{"compound": "Al₄CO₄ (aluminum tetraoxycarbide)", "space_group": "Cmc2₁, orthorhombic", "method": "a calculation of effective masses (r2SCAN on HSE06's structure, without spin-orbit coupling)", "mean hole effective mass mh* [mₑ]": 9.24, "electron DOS mass [mₑ]": 0.40, "minimum directional electron effective mass [mₑ]": 0.40, "heaviest principal electron mass [mₑ]": 0.41, "energy of the next band above the CBM at the same k-point, relative to the CBM [eV]": 1.82, "m*_DOS,h [mₑ]": 19.73}
{"compound": "Na₃YIn₂O₆", "space_group": "C2/m, monoclinic", "method": "a calculation of effective masses (r2SCAN on HSE06's structure, without spin-orbit coupling)", "mean hole effective mass mh* [mₑ]": 4.22, "electron DOS mass [mₑ]": 0.35, "minimum directional electron effective mass [mₑ]": 0.33, "heaviest principal electron mass [mₑ]": 0.43, "energy of the next band above the CBM at the same k-point, relative to the CBM [eV]": 3.68, "m*_DOS,h [mₑ]": 8.32}
{"compound": "tetragonal TiSnO₃", "space_group": "P4mm, tetragonal", "method": "r2SCAN+rVV10, averaged at 300 K", "mean hole effective mass mh* [mₑ]": 0.52}
{"compound": "Sr₃Sc₂O₅Te", "space_group": "P4/mmm, tetragonal", "method": "r2SCAN+rVV10, averaged at 300 K", "mean hole effective mass mh* [mₑ]": 0.68}
{"compound": "CuGaSi2As4", "space_group": "I-4", "method": "r2SCAN, averaged at 300 K", "mean hole effective mass mh* [mₑ]": 0.33}
{"compound": "SrBi₂O₄", "space_group": "C2/m, monoclinic", "method": "r2SCAN+rVV10, averaged at 300 K", "mean hole effective mass mh* [mₑ]": 2.24}
{"compound": "AlS (aluminum monosulfide)", "space_group": "R3m, rhombohedral", "method": "r2SCAN+rVV10, averaged at 300 K", "mean hole effective mass mh* [mₑ]": 0.76}
{"compound": "Cu₄SI₂", "space_group": "C2, monoclinic", "method": "r2SCAN+D4, averaged at 300 K", "mean hole effective mass mh* [mₑ]": 0.85}
{"compound": "Lu₂Cu₂Se₃S", "space_group": "P2₁/m, monoclinic", "method": "r2SCAN+D4, averaged at 300 K", "mean hole effective mass mh* [mₑ]": 0.68}
{"compound": "zinc silicate phase II", "method": "a calculation of effective masses (r2SCAN on HSE06's structure, without spin-orbit coupling)", "mean hole effective mass mh* [mₑ]": 5.41, "electron DOS mass [mₑ]": 0.36, "minimum directional electron effective mass [mₑ]": 0.36, "heaviest principal electron mass [mₑ]": 0.38, "energy of the next band above the CBM at the same k-point, relative to the CBM [eV]": 3.89, "m*_DOS,h [mₑ]": 15.73}
{"compound": "CuTeSeCl", "space_group": "P2₁/c, monoclinic", "method": "r2SCAN+D4, averaged at 300 K", "mean hole effective mass mh* [mₑ]": 2.37}
{"compound": "NaMgAs", "space_group": "Pnma, orthorhombic", "method": "a calculation of effective masses (r2SCAN on HSE06's structure, without spin-orbit coupling)", "mean hole effective mass mh* [mₑ]": 0.94, "electron DOS mass [mₑ]": 0.13, "minimum directional electron effective mass [mₑ]": 0.14, "heaviest principal electron mass [mₑ]": 0.14, "energy of the next band above the CBM at the same k-point, relative to the CBM [eV]": 0.89, "m*_DOS,h [mₑ]": 1.76}